Calculated properties

According to r2SCAN meta-GGA, Rh₂Pt₂Ni₃Al₇ (P4/mmm) has a density of 8.810 g/cm³, a mean distance to the nearest neighbour of 2.544 Å, a lattice constant a of 2.914 Å, a lattice constant c of 21.34 Å and a mean distance from the Rh site to its 14 nearest neighbours of 2.758 Å.

According to PET-OMAD-S (machine-learned potential), Sc₄AsS₄ (C2/m) (remark: without LO-TO splitting) has a highest zone-center phonon of 333 cm⁻¹.

At the HSE06 hybrid DFT level, Ca4Bi2O (I4/mmm) (+1.5% biaxial strain in the (100) plane) shows a calculated smallest direct gap of 1.725 eV, an energy relative to the unstrained cell of 3.486 meV/atom and a mean in-plane stress, positive in tension of 1.450 GPa.

At the AM05 level, Cu₃Co₄Ni₅ (Pmm2) (at 20 GPa) shows a density of states within about 0.4 eV of the Fermi level of 1.293 states/eV per atom, a spin polarisation near the Fermi level of -57.50 % and a largest spin moment on one atom of 1.572 μB.

At the DFT (PBEsol) level, GaAlPAs (Pmm2) (+1.5% (100) biaxial strain) (remark: doubtful) shows a mean electronic relative permittivity of 10.65 and a long-wavelength refractive index (mean over directions) of 3.263.

At the SevenNet-l3i5 (machine-learned potential) level, Y₄CoCuPd (P2/m) shows a shear modulus (Hill average) of 15.32 GPa, a Young's modulus (Hill average) of 42.26 GPa, a Poisson's ratio (Hill average) of 0.379, a longitudinal speed of sound in a polycrystal of 3.647 km/s, a transverse speed of sound in a polycrystal of 1.608 km/s and an elastic Debye temperature of 188.9 K.

At the DFT (PBEsol) level, Sn₃Hg₃Se₂Te₄ (C2/m) (C2/m configuration, 33% heteroatomic pairs) shows a formation energy of -0.2 eV per atom.

According to OFR2, Ti2NbSb (Ama2) (-2.25% biaxial strain in the (001) plane, other dimensions held) has a calculated band gap of 0.0 eV.

At the r2SCAN meta-GGA level, MnCo₂Pd₉ (P4/mmm) shows a lowest optical phonon at the zone centre (negative if imaginary) of 69.63 cm⁻¹.

According to r2SCAN meta-GGA, Mo₂RhAl (P4/mmm) has a density of 9.046 g/cm³, a mean distance to the nearest neighbour of 2.745 Å, a lattice constant a of 2.752 Å, a lattice constant c of 7.797 Å and a mean distance from the Al site to its 12 nearest neighbours of 2.762 Å.

According to DFT-LDA, D022 titanium trialuminide (I4/mmm) has an elastic constant C13 of 48.50 GPa, an elastic constant C33 of 239.4 GPa, an elastic constant C44 of 102.4 GPa, a Poisson's ratio (Hill average) of 0.171, a longitudinal speed of sound in a polycrystal of 8.313 km/s and a transverse speed of sound in a polycrystal of 5.237 km/s. Measurements on it find a C13 of 45.5 GPa (tetragonal, single crystal), a C33 of 217.5 GPa (tetragonal, single crystal), a C44 of 92 GPa (tetragonal, single crystal) and a Poisson's ratio of 0.18.

At the r2SCAN meta-GGA level, Na5BiO5 (C2/m) (remark: doubtful) shows a hole mass (harmonic mean over directions) of 3.903 m_e.

According to HSE06 hybrid DFT, YB6 (Pm-3m) (+1% uniaxial strain along [111]) has a calculated band gap of 0.0 eV.

At the r2SCAN meta-GGA level, Ga7N5P2 (I-4m2) (+1% uniaxial strain along [001]) shows a density of states within about 0.4 eV of the Fermi level of 0.063 states/eV per atom, an energy relative to the unstrained cell of 0.520 meV/atom and a uniaxial stress, positive in tension of 1.323 GPa.

According to PET-OMat-S+D3(BJ) (machine-learned potential), C₉H₈BrNS (P1̄) (at 0.5 GPa) (remark: doubtful: the cells may differ in a second way, such as a distortion that only some of them made, so their differences needn't come from the stated change) has a volume of 10 Å³ per atom.

At the DFT (PBEsol) level, TlTe₂ (C2/m) shows a formation energy of -0.1 eV per atom.